DFT results

With r2SCAN meta-GGA, we obtain for ScCoSn in Pnma a ρ$_{calc}$ of 7.06 g/cm3, an energy relative to the most stable decomposition products of 94 meV per atom, a cohesive energy E$_c$ of 4.39 eV atom⁻¹ and a N(E$_F$) of 0.59 per eV per atom.